tetragonal Y10CsO10 (#139) by r2SCAN+rVV10 -> bulk modulus 45 GPa